Calculated properties

DD-PBE0 on HSE06 geometries run on diamond cubic Si in Fd-3m, interstitial N, charge 0, spin 1/2, about Cs symmetry, nucleus: Si with 1 N at 1.73 Å and 3 Si at 2.29 to 2.65 Å, with the most spin (remark: the isotropic part lacks core polarization) finished: A_iso(²⁹Si) = -140 MHz, b(²⁹Si) (A∥ = a + 2b) = -43.9 MHz
PBEsol on HSE06 geometries run on 4H-silicon carbide, defect pair of the silicon vacancy and oxygen at the carbon position (VSi–OC), 4H polytype, charge 0, spin 1, on the hexagonal site of C and the quasi-cubic site of Si, about Cs symmetry, nucleus: Si with 4 C at 1.82 to 1.90 Å, 1.82 Å from the atom with the most spin, mean of 2 alike, the higher in isotropic coupling's size of 2 such (remark: the isotropic part lacks core polarization) finished: A_iso(²⁹Si) = 10.8 MHz, b(²⁹Si) (A∥ = a + 2b) = 0.04 MHz